| formula | space group | case | theory | remark | theoretical energy band gap [eV] | measured |
|---|---|---|---|---|---|---|
| MgTiCu2 | Fm-3m | - | HSE06 | - | 0.00 | - |
| Y2ZnSb4 | P-4m2 | - | optPBE-vdW | - | 0.00 | - |
| HfZrTi2Ni4Ge4 | Pm | +1.12% shear strain between [010] and [001] | AK13 | - | 0.73 | - |
| CdZn₃Se₃Te | Cm | - | r²SCAN+rVV10 | - | 0.77 | - |
| Ta₃W₂Ti | Cmm2 | - | HSE06 | - | 0.00 | - |
| Ge7C | Amm2 | - | PBEsol+D3(BJ) | - | 0.00 | - |
| AuAsO4 | C2/c | on the lattice of AuPO4 | DSH+SOC | - | 5.41 | - |
| TiTaNbRh | F-43m | - | rSCAN | - | 0.00 | - |
| Lu₃AlC₂F₄ | Cm | same cell size and shape as Lu₃ScC₂F₄ | GGA-PBEsol | - | 1.24 | - |
| β-W | - | uniaxial [110] strain of -0.5% | HSEsol+SOC | - | 0.00 | unstrained W (β, Pm-3n): band gap = 0 eV (a metal, no gap) |
| LaPt2Al3 | P6/mmm | - | GGA-PBEsol | - | 0.00 | - |
| VRuPtPd | Pmmm | same cell size and shape as TaRuPtPd | TM | - | 0.00 | - |
| HfTi₂S₆ | P-31m | (0001) biaxial strain, ε = -1.5% | B1WC | - | 0.92 | - |
| Pb₂GeO₄ | P1 | - | r²SCAN+rVV10 | - | 2.12 | - |
| Ag3PdNi | P2/m | at 4 GPa | HSE12 | doubtful: the cell isn't fully relaxed | 0.00 | - |
| Li₂Hg₂PSb | R3m | -1.5% strain along [1-100], no Poisson relaxation | r²SCAN | - | 0.00 | - |
| OF₂ | I4₁/amd | - | optB86b-vdW | - | 2.89 | - |
| LaLuV2O8 | I-4m2 | - | r²SCAN0 | - | 5.50 | - |
| CrCoNi₂ | P4/mmm | same cell size and shape as CrCoPt₂ | HISS | doubtful: it relaxed to a cell whose proportions differ from the given one's by over 8% | 0.00 | - |
| InSbTe₃ | R3m | - | HSE06+D3(BJ) | - | 0.31 | - |
| IrPt₃Rh₄ | R-3m | at 1.5 gigapascals | HSE06 | - | 0.00 | - |
| AlCo₃Pt₂ | P2/m | - | PBEsol+DMFT | - | 0.00 | - |
| SnZr₃STe₇ | P3m1 | (0001)-plane biaxial strain: -3.6%, cell clamped out of plane | MS-PBEl | - | 0.00 | - |
| NaIBr2 | R-3m | - | TASK | - | 2.00 | - |
| KIrO₂ | P6₃/mmc | - | HSE06 | - | 3.33 | - |
| Ca₄Rh₂NiPdZn₂ | Cm | - | HSE06 | - | 0.00 | - |
| CoPt₃ | C2/m | (001)-plane biaxial strain: +3.6%, cell clamped out of plane | HSE06 | - | 0.00 | - |
| FeCoNiZnN | Pmmm | - | optB86b-vdW | - | 0.00 | - |
| SnHg₃Se₂Te₂ | Fmm2 | - | M06-SX | - | 0.00 | - |
| NdFe₂Si₂ | I4/mmm | - | LDA (VWN) | - | 0.00 | - |
| RbMoSO₆ | P312 | - | GGA-PBEsol | - | 0.00 | - |
| Sc₂BiSe | R-3m | - | rev-vdW-DF2 | - | 0.00 | - |